First-principles data

We ran r²SCAN on orthorhombic CaCu2O4 [Pmna] (at 600 kelvin) and found that its lattice thermal conductivity is 4.4 W/(m K), its isotopically pure lattice thermal conductivity is 4.4 W/(m K), its lattice thermal conductivity in 100 nm grains is 3.6 W/(m K), its lattice thermal diffusivity is 1.4 mm²/s, its isochoric heat capacity is 3.14 MJ/(m³ K) and its heat capacity weighted anharmonic linewidth percent of frequency is 3.1. When monoclinic Y2MgMnO6 [P2_1/c] (at 300 kelvin) is calculated with r2SCAN+U, the lattice thermal conductivity is 7.2 W/(m K), the isotopically pure lattice thermal conductivity is 7.2 W/(m K), the lattice thermal conductivity in 100 nm grains is 4.5 W/(m K), the lattice thermal diffusivity is 2.5 mm²/s, the isochoric heat capacity is 2.88 MJ/(m³ K) and the heat capacity weighted anharmonic linewidth percent of frequency is 1.6. When tetragonal Ba3Sc2O5S [P4/mmm] (at 300 kelvin) is calculated with r²SCAN, the lattice thermal conductivity is 3.5 W/(m K), the isotopically pure lattice thermal conductivity is 3.5 W/(m K), the lattice thermal conductivity in 100 nm grains is 2.8 W/(m K), the lattice thermal diffusivity is 1.7 mm²/s, the isochoric heat capacity is 1.99 MJ/(m³ K) and the heat capacity weighted anharmonic linewidth percent of frequency is 2.6. We ran r2SCAN+U on tetragonal AlCrMoO6 [P4_2nm] (at 600 kelvin) and found that its lattice thermal conductivity is 7.6 W/(m K), its isotopically pure lattice thermal conductivity is 7.7 W/(m K), its lattice thermal conductivity in 100 nm grains is 5.8 W/(m K), its lattice thermal diffusivity is 2.0 mm²/s, its isochoric heat capacity is 3.76 MJ/(m³ K) and its heat capacity weighted anharmonic linewidth percent of frequency is 3.1. When monoclinic ordered Hf0.5Ti0.5S2 [P2/m] (at 300 kelvin) is calculated with r2SCAN+rVV10, the lattice thermal conductivity is 3.2 W/(m K), the isotopically pure lattice thermal conductivity is 3.3 W/(m K), the lattice thermal conductivity in 100 nm grains is 2.3 W/(m K), the lattice thermal diffusivity is 1.8 mm²/s, the isochoric heat capacity is 1.78 MJ/(m³ K) and the heat capacity weighted anharmonic linewidth percent of frequency is 7.7. We ran r2SCAN+rVV10 on BiGeTe3 [P-31m] (at 600 K) and found that its lattice thermal conductivity is 0.97 W/(m K), its isotopically pure lattice thermal conductivity is 0.97 W/(m K), its lattice thermal conductivity in 100 nm grains is 0.75 W/(m K), its lattice thermal diffusivity is 0.80 mm²/s, its isochoric heat capacity is 1.21 MJ/(m³ K) and its heat capacity weighted anharmonic linewidth percent of frequency is 3.9. We ran r²SCAN on tetragonal Cu2MnGaSe4 [I-42m] (at 300 kelvin) (remark: metallic, and in good metals electrons carry most of the heat; the lattice part leaves out scattering by electrons, so may be too high) and found that its lattice thermal conductivity (a) is 7.7 W/(m K), its lattice thermal conductivity (b) is 7.7 W/(m K) and its lattice thermal conductivity (c) is 7.3 W/(m K). We ran r²SCAN on Ca2RuSbO6 [P21/c] (at 300 K) and found that its lattice thermal conductivity is 6.8 W/(m K), its isotopically pure lattice thermal conductivity is 6.8 W/(m K), its lattice thermal conductivity in 100 nm grains is 4.7 W/(m K), its lattice thermal diffusivity is 2.5 mm²/s, its isochoric heat capacity is 2.75 MJ/(m³ K) and its heat capacity weighted anharmonic linewidth percent of frequency is 1.7.